Compound  Space group  Theory  ΔE(VB1–VB2) [eV]
triclinic PtC<sub>8</sub>H<sub>12</sub>S<sub>4</sub>  No. 2  r2SCAN+rVV10  1.04
triclinic zinc indium bromide (ZnInBr<sub>3</sub>)  No. 1  r2SCAN+rVV10  0.19